Simulation summary

Formula  Space group  System  Functional  Remark  Result
non-crystalline Ta2O5 with 4.7 surface OH groups per square nanometer  -  reaction [C5H7O2]* + Ru(EtCp)2 → EtCp* + [C5H7O2]Ru(EtCp)* (Ru(EtCp)2 = bis(ethylcyclopentadienyl)ruthenium) at a full inhibitor layer of acetylacetone (enol) (bound by Hacac + OH* → C5H7O2* + H2O; 3.1 per nm²), cell footprint 1.27 nm², gas pressure set to 10 Pa  transition-state theory on r²SCAN+rVV10  not checked against measurements; a higher saddle may lie on the way; crowded by its periodic images; from a constrained structure, not a true saddle; one patch of a glass that a learned potential made; the constraint may raise the top; the slab has a lower form; with estimated vibrations  log10 of the prefactor of the reaction from the adsorbed state in s⁻¹ at 250 °C 12.0; log k (base 10, k in s⁻¹) for the surface reaction from the adsorbed state at 250 °C -29.3
reaction NbCl5(g) + 13/12 Si3H8(g) → NbSi2(s) + 5/4 SiCl4(g) + 13/3 H2(g)  -  -  r²SCAN+rVV10//rev-vdW-DF2  this method missed its lab check, putting depositions too far uphill  reaction energy (electronic) -2.66 eV; ΔG at 200 °C with each gas at 1 bar -4.28 eV; ΔG at 300 °C with each gas at 1 bar -4.57 eV; ΔG at 400 °C with each gas at 1 bar -4.87 eV
Si(001)-2×1 surface with a single subsurface Sb atom beneath the reactive site, otherwise clean  -  reaction Cl* + H* → HCl(g) (recombinative desorption) at the two atoms of one dimer (Si-Cl and Si-H), 2.36 nm² surface cell  RPBE//r²SCAN+rVV10  not checked against measurements  reaction energy with products at infinite separation 2.33 eV
CH2CCH* on Mo(110)  -  -  RPBE//rev-vdW-DF2  the same calculation in rev-vdW-DF2 missed its lab check  formation energy with CH4(g) and H2(g) as reference states 2.67 eV
gas-phase dissociation RhCp(SMe2) → Rh(SMe2) + Cp  -  -  ωB97M-V//ωB97X-D3(BJ)  not checked against measurements; a ground state's spin is unsure  D_0 3.07 eV
SiI4 adsorbed on amorphous HfO2 with 6.7 OH per nm²  -  coverage 0.84 per nm², reacted: split into SiI3 (on O) and I (on Hf), 1 I-Si bond opened  HSE06-D3//r²SCAN+rVV10  not checked against measurements; one small patch, and a learned potential made the glass; other products may be lower  reactive adsorption energy from the gas (negative if exothermic) -2.90 eV
loss of one H atom from adsorbed Hf(NH)Cl3 to the Hf/N-terminated HfN(100) surface, leaving HfNCl3* and H*  -  -  optB88-vdW//rev-vdW-DF2  this method puts whole depositions too far uphill; the program warned about an electronic state  reaction energy at infinite separation of the adsorbed species 0.24 eV
Si(111), with one H on each top Si atom, after adsorbing 3.5 HCl per nm²  -  removal of one surface atom as SiCl4(g), 1.15 nm² cell  r²SCAN+rVV10  not checked against measurements; a rebuilt layer, which a real surface needn't reach; an upper bound  ΔE_removal at the most favorable site found, with any ligands drawn from the surface 2.68 eV
reaction NH3* + O* → NH2* + OH* on the Rh(111) surface  -  -  harmonic transition-state theory on RPBE//rev-vdW-DF2  a lower minimum lies just before the saddle  log10 k_fwd (s⁻¹ per site, unit coverages) at 200 °C 1.9; log10 k_fwd (s⁻¹ per site, unit coverages) at 300 °C 3.7; log10 k_fwd (s⁻¹ per site, unit coverages) at 400 °C 5.0
uncovered (111) face of copper  -  surface Cu atom (bonded to 9 Cu, and to C of the adsorbate; level with the adsorbate-free surface's top heavy atom; one of 3 alike) beside intact adsorbed CN, coverage 1.14 × 10¹⁴ cm⁻²  RPBE ΔSCF on r²SCAN+rVV10 geometries  its lab check passed, but had no case like this  binding energy of the Cu 2p3/2 photoemission line (zero at the Fermi level, calibrated using one measured line) 932.80 eV; ΔE_B(Cu 2p3/2) relative to the substrate line -0.01 eV
4H-silicon carbide  -  carbon self-interstitial adjacent to an aluminum atom occupying a silicon lattice site, 4H polytype, charge 0, spin 1/2, on the quasi-cubic site of Si, about Cs symmetry, nucleus: Al with 5 C at 1.94 to 2.17 Å, part of the defect, 2.17 Å from the atom with the most spin  DD-PBE0 on HSE06 geometries  the isotropic part lacks core polarization  isotropic hyperfine parameter a for ²⁷Al -5.78 MHz; b(²⁷Al) = (A_∥ − A_iso)/2 -0.33 MHz
ZnTe  F-43m  Se on Te's site at the intrinsic stacking fault on (111), charge 0  PBEsol on r²SCAN geometries  not checked against measurements  segregation energy at the site closest to the fault plane (negative = bound) 0.011 eV; minimum segregation energy among sites near the fault, negative if attractive 0.005 eV
dried non-crystalline SiO2 featuring exposed, strained Si sites and free OH groups at an areal density of 1.4 nm⁻²  -  reaction SiH3Cl → SiH3* + Cl* (opening one of the surface's Si-O bonds), 1.45 nm² supercell  optB88-vdW//r²SCAN+rVV10  not checked against measurements; one patch of a glass that a learned potential made; the slab has a lower form  E(adsorbed products) − E(separated reactants) -1.41 eV
Tl-1212 Cu2CaSr2TlO7  -  r2SCAN lattice parameters and atomic positions  LAK + Boltzmann transport with a constant mean free path  not checked against measurements  transverse Lorentz-force magnetoresistance Δρ/ρ (mean over three axes, B × MFP = 100 T nm) 0.80 %; transverse Lorentz-force magnetoresistance Δρ/ρ (mean over three axes, B × MFP = 1000 T nm) 37 %; orbital Δρ_∥/ρ_0 averaged over three axes at Bℓ = 100 T·nm 0.27 %; orbital Δρ_∥/ρ_0 averaged over three axes at Bℓ = 1000 T·nm 13 %
gas-phase dissociation FeCpH(CO) → FeCp(CO) + H  -  -  ωB97M-V//ωB97X-D3(BJ)  not checked against measurements  D_0 2.29 eV
Nb  Im-3m  Be on Nb's site at the coherent twin boundary on (112), after sliding sideways from the ideal structure  r²SCAN  not checked against measurements; the reference site may not be converged  segregation energy at the site closest to the fault plane (negative = bound) -0.137 eV
hcp Re  P63/mmc  r2SCAN structure  LAK  the lattice has imaginary phonons at 295 K in one or more functionals  ⟨v_F⟩ 7.06 ×10⁵ m/s
zinc-blende ZnSe  F-43m  F on Se's site  DD-RSH-CAM  this method missed its lab check  max. stable charge state q 1 e; minimum stable charge state -1 e
parallel bilayer of H-MoTe2 in AbA AbA stacking  -  vertical pressure P_z = 4 GPa, site labels in bottom-up order, uppercase anions  LDA  not checked against measurements  enthalpy relative to AbA BcB stacking 289.82 meV per unit cell; perpendicular distance between facing atomic planes of neighbouring layers 3.710 angstrom
reaction H2* + F* → HF* + H* on Si-terminated MnP-type RhSi(011) (axes b < a < c)  -  -  harmonic transition-state theory on RPBE//rev-vdW-DF2  a lower path, on which other bonds change too, may exist  log10 k_fwd (s⁻¹ per site, unit coverages) at 200 °C -7.4; log10 k_fwd (s⁻¹ per site, unit coverages) at 300 °C -4.5; log10 k_fwd (s⁻¹ per site, unit coverages) at 400 °C -2.5; log10 of the backward rate constant in site⁻¹ s⁻¹ at 300 °C and unit coverages 6.8
reaction Mo((CH3)3CN)2(NH3)* → Mo((CH3)3CN)(NH3)* + (CH3)3CN* on Mo/N-terminated β-Mo2N(001)  -  -  harmonic transition-state theory on rev-vdW-DF2  this method missed its lab check on barriers; the program warned about an electronic state  decadic logarithm of the forward rate coefficient in s⁻¹ at 200 °C -2.2; decadic logarithm of the forward rate coefficient in s⁻¹ at 300 °C 0.3; decadic logarithm of the forward rate coefficient in s⁻¹ at 400 °C 2.1; log10 of the backward rate constant in site⁻¹ s⁻¹ at 300 °C and unit coverages 4.6
an O vacancy in amorphous In-Ga oxide (In:Ga = 1:1)  -  180-atom sample no. 3  HSE06 (relaxed in HSE06) + transition-state theory with r²SCAN prefactors  a learned potential made the glass; not checked against measurements; corrected for the glass's own relaxation  common logarithm of the defect's effective diffusion coefficient in cm² s⁻¹, 100 °C, E_F = E_C, trapping at charge 0 included -24.5; common logarithm of the defect's effective diffusion coefficient in cm² s⁻¹, 200 °C, E_F = E_C, trapping at charge 0 included -19.7; common logarithm of the defect's effective diffusion coefficient in cm² s⁻¹, 300 °C, E_F = E_C, trapping at charge 0 included -16.5
zinc blende AlN with Mg on 8.33% of the cation sites and O on 8.33% of the anion sites  -  stress-free, one quasi-random Al44Mg4N44O4 cell  r²SCAN  not checked against measurements  energy relative to the wurtzite phase 43.8 meV per formula unit
one nickel atom on an unsupported 1T-phase PtS2 monolayer with one sulfur vacancy on the upper side  -  relaxed adsorption geometry, approach from above, periodic sheet of 47 atoms  HSE06+rVV10 on r²SCAN+rVV10 geometries  -  E_HOMO − E_vac (atom side) -6.75 eV; E_LUMO vs. vacuum level on the side with the atom -4.64 eV